First-principles data

DFT (r2SCAN) run on CaRh (Cmcm) finished: mean Bader basin volume V_Bader of Ca = 13.9 Å³, mean Bader basin volume V_Bader of Rh = 27.2 Å³
DFT (r2SCAN) run on orthorhombic Ca6CuGa5 intermetallic (Cmmm, no. 65) finished: mean Bader basin volume V_Bader of Ca = 14.8 Å³, mean Bader basin volume V_Bader of Cu = 29.9 Å³, mean Bader basin volume V_Bader of Ga = 33.7 Å³
DFT (r2SCAN) run on orthorhombic YNi5Sn2 intermetallic (Immm, no. 71) finished: mean Bader basin volume V_Bader of Y = 15.4 Å³, mean Bader basin volume V_Bader of Ni = 14.1 Å³, mean Bader basin volume V_Bader of Sn = 20.2 Å³
DFT (r2SCAN) run on Cs3BiO4 (P-1) finished: mean Bader basin volume V_Bader of Cs = 34.8 Å³, mean Bader basin volume V_Bader of Bi = 16.2 Å³, mean Bader basin volume V_Bader of O = 17.9 Å³
DFT (r2SCAN) run on tetragonal Zr2Cu2In intermetallic (P42/mnm, no. 136) finished: mean Bader basin volume V_Bader of Zr = 15.5 Å³, mean Bader basin volume V_Bader of Cu = 17.3 Å³, mean Bader basin volume V_Bader of In = 23.5 Å³
DFT (r2SCAN) run on tetragonal lanthanum nickel rhodium antimonide La2NiRh3Sb4 (P-4m2, no. 115) finished: mean Bader basin volume V_Bader of La = 22.5 Å³, mean Bader basin volume V_Bader of Ni = 15.8 Å³, mean Bader basin volume V_Bader of Rh = 21.0 Å³, mean Bader basin volume V_Bader of Sb = 22.9 Å³
r2SCAN+rVV10 run on Ra2CdO2Cl2 (C2/m) finished: mean Bader basin volume V_Bader of Ra = 29.9 Å³, mean Bader basin volume V_Bader of Cd = 19.3 Å³, mean Bader basin volume V_Bader of O = 16.5 Å³, mean Bader basin volume V_Bader of Cl = 32.3 Å³
DFT (r2SCAN) run on tetragonal ScMg3Pd4 intermetallic (P4/mmm, no. 123) finished: mean Bader basin volume V_Bader of Sc = 10.4 Å³, mean Bader basin volume V_Bader of Mg = 5.6 Å³, mean Bader basin volume V_Bader of Pd = 25.7 Å³
r2SCAN+U run on Ba3CaLa2Cu6O13 (Cm) finished: mean Bader basin volume V_Bader of Ba = 23.4 Å³, mean Bader basin volume V_Bader of Ca = 11.3 Å³, mean Bader basin volume V_Bader of La = 17.7 Å³, mean Bader basin volume V_Bader of Cu = 12.1 Å³, mean Bader basin volume V_Bader of O = 13.0 Å³
DFT (r2SCAN) run on Ru2Rh (Cm) finished: mean Bader basin volume V_Bader of Ru = 13.5 Å³, mean Bader basin volume V_Bader of Rh = 13.7 Å³
r2SCAN+rVV10 run on trigonal calcium silver zinc antimonide Ca3Ag2Zn2Sb4 (P-3m1, no. 164) finished: mean Bader basin volume V_Bader of Ca = 14.8 Å³, mean Bader basin volume V_Bader of Ag = 24.0 Å³, mean Bader basin volume V_Bader of Zn = 18.6 Å³, mean Bader basin volume V_Bader of Sb = 37.5 Å³
r2SCAN+rVV10 run on monoclinic potassium magnesium zirconium sulfide K2MgZr2S6 (C2/m, no. 12) finished: mean Bader basin volume V_Bader of K = 21.1 Å³, mean Bader basin volume V_Bader of Mg = 5.8 Å³, mean Bader basin volume V_Bader of Zr = 12.3 Å³, mean Bader basin volume V_Bader of S = 31.7 Å³
DFT (r2SCAN) run on tetragonal Sr2FeO3S (P4/nmm, no. 129) finished: mean Bader basin volume V_Bader of Sr = 16.2 Å³, mean Bader basin volume V_Bader of Fe = 7.5 Å³, mean Bader basin volume V_Bader of O = 13.3 Å³, mean Bader basin volume V_Bader of S = 26.8 Å³
r2SCAN+rVV10 run on triclinic C14H10FNOS (P-1, no. 2) finished: mean Bader basin volume V_Bader of C = 9.8 Å³, mean Bader basin volume V_Bader of H = 6.5 Å³, mean Bader basin volume V_Bader of O = 14.3 Å³, mean Bader basin volume V_Bader of N = 16.5 Å³, mean Bader basin volume V_Bader of S = 22.2 Å³, mean Bader basin volume V_Bader of F = 17.2 Å³
DFT (r2SCAN) run on K3Na2TlF9 (P-3m1) finished: mean Bader basin volume V_Bader of K = 21.0 Å³, mean Bader basin volume V_Bader of Na = 7.2 Å³, mean Bader basin volume V_Bader of Tl = 14.4 Å³, mean Bader basin volume V_Bader of F = 17.0 Å³
r2SCAN+U run on cubic manganese hafnium fluoride MnHfF6 (Fm-3m, no. 225) finished: mean Bader basin volume V_Bader of Mn = 10.0 Å³, mean Bader basin volume V_Bader of Hf = 9.8 Å³, mean Bader basin volume V_Bader of F = 16.9 Å³
r2SCAN+U+rVV10 run on CsAgMn2I8 (R-3) finished: mean Bader basin volume V_Bader of Cs = 41.2 Å³, mean Bader basin volume V_Bader of Ag = 19.1 Å³, mean Bader basin volume V_Bader of Mn = 15.8 Å³, mean Bader basin volume V_Bader of I = 46.3 Å³
DFT (r2SCAN) run on TbAuIn (P-62m) finished: mean Bader basin volume V_Bader of Tb = 17.7 Å³, mean Bader basin volume V_Bader of Au = 28.0 Å³, mean Bader basin volume V_Bader of In = 22.8 Å³
DFT (r2SCAN) run on cubic Ta (Pm-3n, no. 223) finished: mean Bader basin volume V_Bader of Ta = 18.5 Å³
DFT (r2SCAN) run on CuAg2Au6 (C2/m) finished: mean Bader basin volume V_Bader of Cu = 11.6 Å³, mean Bader basin volume V_Bader of Ag = 15.5 Å³, mean Bader basin volume V_Bader of Au = 18.2 Å³
r2SCAN+rVV10 run on orthorhombic C7H6Cl3NO3 (P212121, no. 19) finished: mean Bader basin volume V_Bader of C = 6.5 Å³, mean Bader basin volume V_Bader of H = 6.2 Å³, mean Bader basin volume V_Bader of O = 16.4 Å³, mean Bader basin volume V_Bader of N = 10.3 Å³, mean Bader basin volume V_Bader of Cl = 28.3 Å³
DFT (r2SCAN) run on tetragonal TaRu3Ga2 intermetallic (P4/mmm, no. 123) finished: mean Bader basin volume V_Bader of Ta = 12.2 Å³, mean Bader basin volume V_Bader of Ru = 16.9 Å³, mean Bader basin volume V_Bader of Ga = 11.4 Å³
r2SCAN+U+rVV10 run on monoclinic copper nickel iodide CuNiI4 (C2, no. 5) finished: mean Bader basin volume V_Bader of Cu = 15.8 Å³, mean Bader basin volume V_Bader of Ni = 15.0 Å³, mean Bader basin volume V_Bader of I = 41.3 Å³
r2SCAN+rVV10 run on LaBi3 (I4/mmm) finished: mean Bader basin volume V_Bader of La = 24.2 Å³, mean Bader basin volume V_Bader of Bi = 33.4 Å³
DFT (r2SCAN) run on NbIrGa (P-6m2) finished: mean Bader basin volume V_Bader of Nb = 13.3 Å³, mean Bader basin volume V_Bader of Ir = 19.8 Å³, mean Bader basin volume V_Bader of Ga = 13.2 Å³
DFT (r2SCAN) run on orthorhombic Rh5PdIn6 intermetallic (Cmmm, no. 65) finished: mean Bader basin volume V_Bader of Rh = 18.2 Å³, mean Bader basin volume V_Bader of Pd = 17.6 Å³, mean Bader basin volume V_Bader of In = 15.1 Å³
DFT (r2SCAN) run on orthorhombic scandium zirconium osmium silicide Sc2ZrOs3Si3 (Amm2, no. 38) finished: mean Bader basin volume V_Bader of Sc = 9.7 Å³, mean Bader basin volume V_Bader of Zr = 12.5 Å³, mean Bader basin volume V_Bader of Os = 21.2 Å³, mean Bader basin volume V_Bader of Si = 14.8 Å³
DFT (r2SCAN) run on rhombohedral BaSr3 intermetallic (R-3m, no. 166) finished: mean Bader basin volume V_Bader of Ba = 54.2 Å³, mean Bader basin volume V_Bader of Sr = 58.9 Å³
DFT (r2SCAN) run on orthorhombic Cu3AgAu4 intermetallic (Pmma, no. 51) finished: mean Bader basin volume V_Bader of Cu = 11.5 Å³, mean Bader basin volume V_Bader of Ag = 14.6 Å³, mean Bader basin volume V_Bader of Au = 18.4 Å³
DFT (r2SCAN) run on Nb4Mo3Mn (P4/mmm) finished: mean Bader basin volume V_Bader of Nb = 15.4 Å³, mean Bader basin volume V_Bader of Mo = 18.2 Å³, mean Bader basin volume V_Bader of Mn = 15.2 Å³
r2SCAN+rVV10 run on monoclinic CuTeSCl (P21/c, no. 14) finished: mean Bader basin volume V_Bader of Cu = 14.4 Å³, mean Bader basin volume V_Bader of Te = 28.8 Å³, mean Bader basin volume V_Bader of S = 26.0 Å³, mean Bader basin volume V_Bader of Cl = 26.5 Å³
DFT (r2SCAN) run on monoclinic FeCo6Ga3 intermetallic (P21/m, no. 11) finished: mean Bader basin volume V_Bader of Fe = 10.6 Å³, mean Bader basin volume V_Bader of Co = 11.7 Å³, mean Bader basin volume V_Bader of Ga = 11.8 Å³